First-principles data

When Cd$_2$HgZnS$_4$ in I$\bar{4}$ is calculated with r²SCAN, the cell length a is 5.766 angstrom and the c-axis length is 11.51 angstrom.

When C substituting for O (site 3 of 3) in CaV2O6 in C2/m (1 in 18) is calculated with r²SCAN, the cell length a is 10.16 angstrom, the unit-cell parameter b is 3.636 angstrom, the c-axis length is 7.171 angstrom, the mean distance between the dopant and the closest atom is 1.876 angstrom and the relative change in volume per atom is 0.919 %.

We ran PBEsol on Mn$_3$CoP$_4$ in Pm and found that its cell length a is 5.203 angstrom, its unit-cell parameter b is 2.941 angstrom, its c-axis length is 5.782 angstrom, its density ρ is 6.525 g cm⁻³, its average nearest-neighbor distance is 2.229 angstrom and its Co–neighbour distance averaged over the 6 closest atoms is 2.272 angstrom.

We ran r²SCAN on substitutional vanadium on the tantalum site in TaMoN in P4/nmm (1 in 8) and found that its cell length a is 3.064 angstrom, its c-axis length is 7.790 angstrom, its average distance from the impurity site to the 5 nearest atoms is 2.187 angstrom and its relative change in volume per atom is -1.150 %.

When an Al$_{\mathrm{Ga}}$ center (next to 4 Ga and 8 Ni) in δ-Ni$_5$Ga$_3$ (1 in 12) is calculated with r²SCAN, the cell length a is 6.683 angstrom, the unit-cell parameter b is 7.428 angstrom, the c-axis length is 3.700 angstrom, the average distance from the impurity site to the 12 nearest atoms is 2.552 angstrom and the relative change in volume per atom is -0.127 %.

We ran PBEsol on a (001) slab of Pt$_4$NiCu$_4$ (about 7 Å thick (on the ordered crystal's own axes)) and found that its cell length a is 8.014 angstrom, its average nearest-neighbor distance is 2.551 angstrom and its thickness between the outermost atoms is 5.420 angstrom.

We ran PBEsol on CrRu$_2$Zn in P4/mmm and found that its cell length a is 2.880 angstrom and its c-axis length is 6.171 angstrom.

When a P$_{\mathrm{Se}}$ center in ZnAl$_2$Se$_4$ in I4$_1$/amd (1 in 32) is calculated with PBEsol, the cell length a is 7.445 angstrom, the c-axis length is 10.55 angstrom, the average distance from the impurity site to the 4 nearest atoms is 2.400 angstrom and the relative change in volume per atom is -0.346 %.